Relaxed structures from a DFT study of these cases:
- a 2-atom Co cluster on bare rutile TiO2(110)
- a single Co adatom on bare rutile TiO2(110)
- a 3-atom Co cluster on bare rutile TiO2(110)
- a 4-atom Co cluster on bare rutile TiO2(110)
- a 5-atom Co cluster on bare rutile TiO2(110)
- a 6-atom Co cluster on bare rutile TiO2(110)

They can include metastable forms and reference structures, such as a clean host or a free molecule. Learned potentials proposed many of the starting structures, and made any amorphous part.

A slab (Co6H12O78Ti36, net moment 10.4 μB), relaxed in rev-vdW-DF2 with the first 54 atoms held:
132
Lattice="10.9719 0 0 3.3121 10.4601 0 0 0 28.6" pbc="T T F"
H 0.693 0.504 2
H 3.074 2.247 2
H 5.455 3.991 2
H 7.836 5.734 2
H 10.216 7.477 2
H 12.597 9.221 2
H 6.2 1.511 2.433
O 2.484 1.582 2.391
O 4.865 3.325 2.391
H 8.581 3.255 2.433
H 10.962 4.998 2.433
O 7.245 5.068 2.391
H 2.371 6.741 2.433
O 9.626 6.812 2.391
H 4.751 8.485 2.433
O 12.007 8.555 2.391
H 7.132 10.228 2.433
O 3.415 10.298 2.391
O 6.676 0.872 3.001
O 9.057 2.615 3.001
O 11.438 4.358 3.001
O 2.846 6.102 3.001
O 5.227 7.845 3.001
O 7.608 9.588 3.001
Ti 0 0 4.27
Ti 5.486 0 4.27
O 9.032 0.152 4.27
O 4.321 1.591 4.27
Ti 2.381 1.743 4.27
Ti 7.867 1.743 4.27
O 11.413 1.895 4.27
O 6.701 3.335 4.27
Ti 4.761 3.487 4.27
Ti 10.247 3.487 4.27
O 2.821 3.639 4.27
O 9.082 5.078 4.27
Ti 1.656 5.23 4.27
Ti 7.142 5.23 4.27
O 5.202 5.382 4.27
O 11.463 6.822 4.27
Ti 4.037 6.973 4.27
Ti 9.523 6.973 4.27
O 7.583 7.125 4.27
O 2.871 8.565 4.27
Ti 6.417 8.717 4.27
Ti 11.903 8.717 4.27
O 9.964 8.869 4.27
O 5.252 10.308 4.27
O 6.676 0.872 5.538
O 9.057 2.615 5.538
O 11.438 4.358 5.538
O 2.846 6.102 5.538
O 5.227 7.845 5.538
O 7.608 9.588 5.538
O 2.406 1.734 6.303
O 4.806 3.493 6.313
O 7.148 5.208 6.323
O 9.54 6.96 6.321
O 11.919 8.701 6.326
O 3.324 10.441 6.317
Ti 1.233 0.882 7.447
Ti 3.649 2.651 7.48
Ti 8.292 6.052 7.508
Ti 10.701 7.815 7.469
Ti 13.107 9.578 7.488
O 8.646 0.69 7.555
O 4.748 1.021 7.589
O 11.026 2.439 7.555
Ti 9.078 2.608 7.621
O 7.13 2.76 7.61
O 2.426 4.193 7.576
Ti 5.976 4.355 7.621
O 9.51 4.508 7.577
O 4.802 5.938 7.597
O 11.875 6.258 7.579
O 7.188 7.679 7.565
Ti 5.245 7.842 7.621
O 3.287 8.008 7.567
O 9.57 9.406 7.567
O 5.673 9.749 7.568
Ti 6.694 0.853 7.673
Ti 11.454 4.351 7.675
Ti 2.853 6.099 7.672
Ti 7.625 9.58 7.676
O 2.364 1.715 8.847
O 4.749 3.461 8.841
O 7.195 5.252 8.873
O 9.55 6.977 8.903
O 11.922 8.713 8.907
O 3.318 10.448 8.894
O 6.745 0.783 9.584
O 9.124 2.567 9.556
O 11.447 4.359 9.588
O 2.807 6.159 9.584
O 5.228 7.887 9.556
O 7.638 9.562 9.588
Ti 2.364 1.708 10.629
O 6.688 3.272 10.733
O 5.16 5.357 10.737
Ti 9.56 6.978 10.688
Ti 11.922 8.708 10.695
Ti 3.326 10.448 10.681
Ti 4.682 3.404 10.772
Ti 7.098 5.174 10.833
O 4.236 1.536 10.918
Ti 7.994 1.746 10.88
O 2.767 3.544 10.924
Ti 4.1 7.063 10.88
Ti 10.386 3.528 11.009
Ti 6.521 8.805 11.009
O 5.215 10.305 11.047
Ti 5.574 0.031 11.078
O 9.078 0.115 11.089
O 11.422 1.83 11.053
O 9.152 5.141 11.084
Ti 1.736 5.274 11.078
O 11.498 6.869 11.088
O 7.687 7.142 11.089
O 2.872 8.589 11.083
O 10.042 8.857 11.093
O 9.004 2.757 12.145
O 5.368 7.722 12.145
O 6.615 1.101 12.167
O 11.505 4.357 12.162
O 3.069 5.945 12.168
O 7.647 9.624 12.162
Co 6.3 3.047 12.711
Co 4.831 5.055 12.713
Co 8.224 4.447 12.865
Co 6.744 6.467 12.866
Co 4.649 3.378 14.18
Co 6.516 4.746 14.321
